Calculated properties

We ran PBEsol on r2SCAN geometries on Cu migration by the vacancy mechanism in Ta2N [P-31m] (on Ta's site, paired with a vacancy of Ta) (remark: not checked against measurements) and found that its solute–vacancy binding energy (positive = attractive) is 0.13 eV.

When a Ga atom (bonded to 6 O; 3.71 Å from the defect) at an O vacancy holding one H (charge -1; as H on metal; the missing O was bonded to 2 In and 1 Ga; nearest metals Ga at 1.5 Å, In at 2.0 Å, In at 2.4 Å, Ga at 3.0 Å and Ga at 3.4 Å) in amorphous In-Ga oxide (In:Ga = 1:2) is calculated with DFT (r2SCAN) (remark: such values missed their lab check; a learned potential made the glass; metals trap two of the electrons, and in HSE06 such forms are almost never as stable as charge +1), the NQCC C_Q for Ga-71 is -19.9 MHz and the quadrupole asymmetry parameter η is 0.66.

We ran r2SCAN+rVV10//rev-vdW-DF2 on the reaction Mo(PhEt)2* → Mo(PhEt)* + PhEt* on Mo(110) precovered with 9.1 H per nm² (1.75 nm² cell, PhEt: ethylbenzene) (remark: the same calculation in rev-vdW-DF2 missed its lab check on clean surfaces' barriers; the path may rise further; only an estimate, as no saddle converged) and found that its reaction barrier measured from the adsorbed reactant is 1.06 eV.

We ran r2SCAN+rVV10 on a 6-atom Pd cluster on bare TiN(100) (lowest heaped or upright form) and found that its minimum intra-cluster Pd-Pd bond length is 2.63 Å, its d$_{min}$ to surface N is 2.05 Å, its cluster charge by Bader (QTAIM) partitioning is -1.13 e, its sum of the Hirshfeld spin moments of the cluster atoms is 0.0 μ_B and its E$_{adh}$, frozen free-cluster reference (positive = bound) is 10.41 eV.

When 4H-silver [#194] is calculated with hybrid DFT (HSE06) (remark: not checked against measurements), the product of bulk resistivity and electron mean free path for current along a, with constant mean free path is 8.52 ×10⁻¹⁶ Ω m², the ρ₀λ product along c (constant mean free path approximation) is 8.89 ×10⁻¹⁶ Ω m² and the direction-averaged ρ₀λ product (constant mean free path approximation) is 8.64 ×10⁻¹⁶ Ω m².

We ran DFT (r2SCAN) on diffusion of the interstitial C along the (211) twin boundary in θ-CuAl2 (remark: not checked against measurements) and found that its E$_m$ along [01$\bar{1}$] is 0.99 eV, its migration barrier in the plane, perpendicular to [01$\bar{1}$] is 0.99 eV, its minimum migration barrier over directions, relative to the bulk value is 0.14 eV and its migration barrier in the easiest direction minus the bulk's, plus the segregation energy is -0.06 eV.

When the gas-phase oxidative addition Ir(MeCp) + HI → IrH(MeCp)I is calculated with ωB97M-V//ωB97X-D3(BJ) (remark: this method missed its lab check on activation energies; strong spin-orbit coupling is left out), the Δ‡H at 298 K (triplet PES, referenced to separated reactants) is -100.2 kJ/mol.

When dichlorobis(cyclopentadienyl)hafnium adsorbed on a full inhibitor layer of acetylacetone (enol) (bound by Hacac + OH* → C5H7O2* + H2O; 3.3 per nm²), less one molecule per cell, on amorphous HfO2 with 6.7 OH per nm² (1.19 nm² cell) is calculated with transition-state theory on rev-vdW-DF2//r2SCAN+rVV10 (remark: not checked against measurements; one patch of a glass that a learned potential made; with estimated vibrations), the decadic logarithm of the molecular desorption rate constant in s⁻¹ at 150 °C is 12.0.

We ran HSE06 on r2SCAN+rVV10 geometries on a vacuum-separated Hf$_{0.5}$Zr$_{0.5}$O$_2$ (101) slab containing 4 cation planes and constructed from the non-centrosymmetric orthorhombic structure (space group Pca2_1) (polar axis c, Hf and Zr in alternate planes, with 3 H2O taken up on each face and 1 × (H⁺ taken off on the positive face and H⁺ added on the negative face) per 37 Å² cell) (remark: this method missed its lab check; sensitive to the arrangement of H; the k-mesh can miss a band edge) and found that its IP (bulk VBM, P⁺ surface) is 7.59 eV and its ionization energy from the bulk VBM at the negative polar surface is 6.36 eV.

When Mo(NH2)Cp adsorbed on Mo/N-terminated β-Mo2N(001) is calculated with rev-vdW-DF2, the internal Mo-N bond length of the adsorbate is 2.09 Å.

We ran r2SCAN+rVV10 on Si0.5Ge0.5(100), with OH on each dimer's Si and H on its Ge, on alternate sides of the row, after replacing 1.6 OH per nm² by F (1.23 nm² cell) (remark: one random arrangement of the alloy) and found that its mean net atomic charge (Bader) of added F with 1 Si neighbors is -0.89 e and its mean length of the F-Si bonds formed by added F with Si coordination number 1 is 1.612 Å.

We ran optB88-vdW//rev-vdW-DF2 on the surface reaction SiH$_4$(ad) → SiH$_3$(ad) + H(ad) on the Si termination of C54-TiSi$_2$(111) in the presence of 10.3 preadsorbed Cl atoms per nm² (1.36 nm² cell) (remark: the same calculation in rev-vdW-DF2 missed its lab check on clean surfaces' barriers; the layer has a lower arrangement that the search missed; the surface itself rearranges; counts from the reactant's rearranged layer; the top may be too high, as its layer is in a higher form than the reactant's; may include a further rebuilding of the surface) and found that its energy of the activated complex relative to the reactant in the gas phase is 0.91 eV.